Calculated properties

compound  space group  case  experimental value  theory  remark  result
Mn3Si  Fm-3m  -  ordered moment = 0.19 μB (D0_3, for Mn, 4.2 K, B/D sites)  GGA-PBEsol  doubtful  density of states within about 0.4 eV of the Fermi energy 0.961 states/eV per atom; spin polarization near the Fermi level 64.82 %; max. atomic spin moment ms 2.210 μ_B
Nb2O2F3  C2/c  S substituting for O, 1 in 8  -  HSE  -  density of states within about 0.4 eV of the Fermi energy 0.042 states/eV per atom
A15 Mo3Sn  Pm-3n  Ge substituting for Mo, 1 in 24  -  r²SCAN  -  density of states within about 0.4 eV of the Fermi energy 0.571 states/eV per atom
Ti4Nb3N7  C2/m  -  -  HSE12s  -  density of states within about 0.4 eV of the Fermi energy 0.293 states/eV per atom
TiIrCuAl  F-43m  -  -  HSE12s  -  density of states within about 0.4 eV of the Fermi energy 0.560 states/eV per atom
PdNi2Ag3In9  P3m1  substitutional Zn on the Ag site (Zn_Ag) (site 3 of 3), 1 in 9  -  BEEF-vdW  -  density of states within about 0.4 eV of the Fermi energy 0.375 states/eV per atom
Zr2PtGa3  P6_3/mmc  -  -  mBEEF  -  density of states within about 0.4 eV of the Fermi energy 0.731 states/eV per atom
Ca3Ag2Al9  C2/m  neutral N interstitial defect (N_i), 28-atom cell  -  rSCAN  -  density of states within about 0.4 eV of the Fermi energy 0.246 states/eV per atom